DFT results

* PbAt2, ultrathin sheet, 2L, θ = 0°, At aligned over a deeper At atom: r²SCAN+rVV10 E_vac − E_VBM 6.00 eV